Calculated properties

According to CCSD(T)//ωB97X-D3(BJ), gaseous SiEt(NMe2)2 (name: bis(dimethylamido)(ethyl)silicon) (remark: not checked against measurements) has a vertical ionization energy of 6.24 eV, an adiabatic ionisation potential (AIP) of 5.07 eV, an E(neutral) − E(anion) with both at the neutral equilibrium geometry of 0.22 eV, an electron affinity E(optimized neutral) − E(optimized anion) of 1.03 eV and a VDE (anion) of 1.62 eV. According to ωB97M-V//ωB97X-D3(BJ), gaseous Hf(OMe)4(OMe2) (name: (dimethyl ether)tetramethoxohafnium) (remark: not checked against measurements) has a vertical ionization energy of 9.29 eV and an adiabatic IP (cation undergoes rearrangement) of 8.03 eV. According to r2SCAN-D4//ωB97X-D3(BJ), gaseous Mg(OH)(acac) (name: (acetylacetonato)(hydroxo)magnesium) (remark: not checked against measurements) has a vertical ionization energy of 8.47 eV, an adiabatic ionisation potential (AIP) of 8.35 eV, an electron affinity E(optimized neutral) − E(optimized anion) of 0.38 eV and a VDE (anion) of 0.63 eV. According to PBE0-D3(BJ)//ωB97X-D3(BJ), gaseous TeH(hmds) (name: (bis(trimethylsilyl)amido)hydridotellurium) (remark: not checked against measurements) has a vertical ionization energy of 7.90 eV, an adiabatic ionisation potential (AIP) of 7.10 eV, an electron affinity E(optimized neutral) − E(optimized anion) of 1.02 eV and a VDE (anion) of 2.38 eV.